DFT results

PBEsol predicts that HfMoN2 (P-6m2) has a unit-cell edge length a of 2.927 angstrom, a length of lattice vector c of 5.769 angstrom, a ρ_calc of 11.73 g/cm³, a ⟨d_NN⟩ of 2.189 angstrom, a distance from hafnium to the closest atom in its first coordination shell of 2.291 angstrom and a longest Hf–X distance (X = first-shell neighbor) of 2.291 angstrom.
r2SCAN+rVV10 predicts that Sn₅Pb₅S₆Te₄ (Cm, no. 8) (+2.4% biaxial strain in the (100) plane) has a calculated direct band gap of 0.180 eV.
PBEsol gives Pb₄Pd (Ccce, no. 68) (-0.5% uniaxial strain along [010]) a stress along the uniaxial loading direction (positive for tension) of -0.126 GPa.
vdW-DF-cx gives In₃La (Pm3̄m, no. 221) (remark: doubtful) an average band velocity magnitude at E_F of 5.873 10⁵ m/s.
BLYP predicts that hexagonal WO₃ (P6/mmm, no. 191) has a G_VRH of 108.6 GPa, a Young's modulus (Voigt–Reuss–Hill average) of 268.9 GPa, a C11 of 362.5 GPa, a C12 of 81.75 GPa and a C13 of 32.16 GPa.
PBE gives corundum-type Rh₂O₃ (+0.8% biaxial strain in the (0001) plane) (remark: without LO-TO splitting) a highest phonon wavenumber at q = 0 (without LO–TO splitting) of 581 1/cm.
PBE predicts that Ga2AlP2As (P3m1) has a S-wave velocity of the polycrystalline material of 3.469 km s⁻¹ and an elastic-constant Debye temperature T_D of 409.9 K.
LAK gives Sr2HfPbO6 (Fm-3m) (on the lattice of Sr2TiPbO6) a directionally averaged hole effective mass (harmonic mean) of 1.234 m₀.